With WC, we obtain for Ba1 Se3 Ti1 (P4mm) (remark: doubtful: it includes the strain energy of another functional's geometry) a formation energy of -1.5 eV/atom.
Calculations on B2 Fe2 Hf1 (I4/mmm) (+1.5% biaxial strain in the (001) plane) with PBEsol+DMFT yield a largest local d moment surviving at long times in the paramagnet of 0.732 μ_B, a maximum instantaneous local moment of a d shell of 1.875 μ_B and a quasiparticle mass enhancement 1/Z of 1.859.
With r²SCAN, we obtain for Ge5 Nb2 Si1 Ta1 (C2) (-1.2% biaxial strain in the (001) plane) (remark: doubtful) a density of states within about 0.2 eV of the Fermi energy of 0.362 states/eV per atom.
Calculations on CaB4O7 (Cmcm) with r²SCAN yield a volume per atom of 8 A^3/atom.
Calculations on rock-salt NbC (Fm-3m) (+2.25% shear strain between [110] and [001]) with r²SCAN (remark: doubtful: the differences between the cells may be largely numerical noise or rounding) yield a density of states within about 0.2 eV of the Fermi energy of 0.353 states/eV per atom and a mean Fermi speed of 8.354 10⁵ m/s.
Calculations on Cd1 F3 Na1 (R3c) (+2% uniaxial strain along [11-20]) with TASK yield a calculated VBM–CBM gap of 6.0 eV.
Calculations on Ag1 Cu5 Ni1 (R3m) (+2% biaxial strain in the (0001) plane) with r2SCAN+rVV10 yield a density of states within about 0.2 eV of the Fermi energy of 0.430 states/eV per atom.
With HSE, we obtain for Ba6 Bi1 Ga1 Sb1 (P-6) a calculated VBM–CBM gap of 0.0 eV.
With GGA-PBEsol, we obtain for Cu4 Pd3 Rh1 (I4/mmm) a compression modulus of 193 GPa.
Calculations on Ag5 Au3 (P4/mmm) with GGA-PBEsol yield a density of states within about 0.2 eV of the Fermi energy of 0.248 states/eV per atom.
With r²SCAN, we obtain for LuScCu2O2Se2 (P4mm) (at 10 GPa) a calculated direct band gap of 2.065 eV.
With rev-vdW-DF2, we obtain for Hf1 S2 (R-3m) a theoretical density of 6.035 g/cm^3, a mean nearest-neighbour distance of 2.543 Å, a unit cell dimension a of 3.615 Å, a c-axis lattice parameter of 35.39 Å and an average Hf-site bond length (6 nearest neighbors) of 2.543 Å. In the lab, Hf1 S2 (P-3m1) shows a density of 6.03 g/cm³.
Calculations on Ge2 N1 Zr6 (P-31m) (+1% biaxial strain in the (11-20) plane) with HISS yield a calculated VBM–CBM gap of 0.0 eV.
Calculations on Fe4 Ge3 Si3 (C222) (+1.5% uniaxial strain along [001]) with CHGNet 0.3.0+D3(BJ) (machine-learned potential) yield a volume per atom of 13 A^3/atom.
Calculations on Cu2 P2 Sn1 (I-42d) with GGA-PBEsol yield a volume per atom of 18 A^3/atom.
With GGA-PBEsol, we obtain for CeNi2P2 (I4/mmm) (+1.6% biaxial strain in the (100) plane) a strain energy Es of 6.330 meV atom⁻¹ and a mean biaxial stress (tension positive) of 4.359 GPa.
With HSE06+D3, we obtain for Hg1 P2 (P63/mmc) (+2% biaxial strain in the (0001) plane) a calculated direct band gap of 0.841 eV, a strain energy Es of 7.172 meV atom⁻¹ and a mean biaxial stress (tension positive) of 2.526 GPa.
With WC, we obtain for layered perovskite Rb2NiF4 (spins up-up-down) a net magnetic moment μ of 0.1 μB per atom.
With GGA-PBEsol, we obtain for LiCaLuF6 (P3) (+1.6% uniaxial strain along [1-100], other dimensions held) a strain energy Es of 0.547 meV atom⁻¹ and an axial stress under uniaxial loading (tensile positive) of 1.919 GPa.
Calculations on Fe2MnNi4 (Imm2) with PET-OMat-S (machine-learned potential) yield a volume per atom of 11 A^3/atom.
Calculations on I1 O1 Y1 (R-3m) (-1.2% biaxial strain in the (0001) plane) with r2SCAN+D3(BJ) yield a directional harmonic mean hole mass ⟨1/mh*⟩⁻¹ of 0.661 m_0, a strain energy Es of 3.420 meV atom⁻¹ and a mean biaxial stress (tension positive) of -1.881 GPa.
Calculations on Ru7 Sc1 Zr1 (Cm) with SevenNet-l3i5 (machine-learned potential) yield a lowest ω_opt(Γ) (< 0 if imaginary) of 33.22 1/cm.
Calculations on Os1 Ru1 Zr8 (P-1) with PBEsol+DMFT yield a calculated VBM–CBM gap of 0.0 eV.
Calculations on Mg2AgAlTe4 (I-42m) with r2SCAN+rVV10 yield a formation energy of -0.7 eV/atom.
With GGA-PBEsol, we obtain for Ni4 Re1 Y1 (F-43m) a net magnetic moment μ of 0.5 μB per atom.
With r²SCAN, we obtain for Al3 Cu2 (P-3m1) (+2.4% uniaxial strain along [1-100]) a calculated VBM–CBM gap of 0.0 eV.
Calculations on B1 In1 P2 (P-4m2) with GGA-PBEsol yield a formation energy of 0.1 eV/atom.
With SevenNet-0 (machine-learned potential), we obtain for Nb1 Ni7 (Fm-3m) a lowest ω_opt(Γ) (< 0 if imaginary) of 95.98 1/cm.
With TM, we obtain for Re3 S5 Se1 (P3m1) a density of states within about 0.2 eV of the Fermi energy of 0.947 states/eV per atom.
Calculations on Mg1 Te7 Zn6 (R3m) with PET-OMat-S (machine-learned potential) yield a lowest ω_opt(Γ) (< 0 if imaginary) of 19.34 1/cm.
Calculations on As1 In1 S4 (I-4) with GGA-PBEsol yield an elastic stiffness constant C13 of 17.36 GPa, an elastic stiffness constant C33 of 29.31 GPa, an elastic stiffness constant C44 of 16.07 GPa, a Poisson's ratio (Voigt–Reuss–Hill average) of 0.255, an aggregate compressional wave velocity VP of 2.987 km s⁻¹ and a transverse acoustic velocity vT in polycrystalline form of 1.712 km s⁻¹.
Calculations on Ba2 O5 Sc2 (P4/mmm) (at 6 GPa) with MS2 yield an electron effective mass m* of 0.70 m_0.